Calculated properties

At the strained cells' levels (r2SCAN, without spin-orbit coupling) level, ordered MgTe$_{0.25}$Se$_{0.75}$ (Pmn2$_1$) (temperature: 900, bands: hse06, carriers: electrons, doping: 19) shows an electron deformation potential of 3.2 eV.
At the strained cells' levels (r2SCAN, without spin-orbit coupling) level, Li$_2$MgHfS$_4$ (I$\bar{4}$m2) shows an electron deformation potential of 3.3 eV.
At the strained cells' levels (r2SCAN, without spin-orbit coupling) level, ordered InSe$_{0.75}$S$_{0.25}$ (Cm) (temperature: 300, bands: hse06, carriers: electrons, doping: 19) shows an electron deformation potential of 3.7 eV.
At the strained cells' levels (r2SCAN, without spin-orbit coupling) level, germanium telluride (GeTe) (Pnma) shows an electron deformation potential of 3.1 eV.
At the strained cells' levels (r2SCAN, without spin-orbit coupling) level, ScAlCO (P6$_3$mc) (temperature: 300, bands: hse06, carriers: electrons, doping: 19) shows an electron deformation potential of 2.2 eV.
According to strained cells' levels (r2SCAN, without spin-orbit coupling), AgZnGaSe$_3$ (Cm) has an electron deformation potential of 5.7 eV.
According to strained cells' levels (r2SCAN, without spin-orbit coupling), MgSb2Te4 (R-3m) has an electron deformation potential of 2.2 eV.
According to strained cells' levels (r2SCAN, without spin-orbit coupling), CuGaSeS (I2$_1$2$_1$2$_1$) has an electron deformation potential of 6.8 eV.
At the strained cells' levels (r2SCAN, without spin-orbit coupling) level, ordered BeSn0.5Si0.5Sb2 (I-4) shows an electron deformation potential of 0.9 eV.
According to strained cells' levels (r2SCAN, without spin-orbit coupling), Zn$_2$GeSiN$_4$ (P2$_1$) has an electron deformation potential of 7.0 eV.
At the strained cells' levels (r2SCAN, without spin-orbit coupling) level, Ag$_2$InGaTe$_4$ (I$\bar{4}$) shows an electron deformation potential of 5.6 eV.
At the strained cells' levels (r2SCAN, without spin-orbit coupling) level, BiInO3 (Pna21) shows an electron deformation potential of 2.3 eV.